| Crystal | Symmetry | Method | Remark | Resistivity at 300 K [μΩ cm] |
|---|---|---|---|---|
| Ti6LiAs2 | P-62m, no. 189 | DFT-PBEsol | doubtful | 121.8 |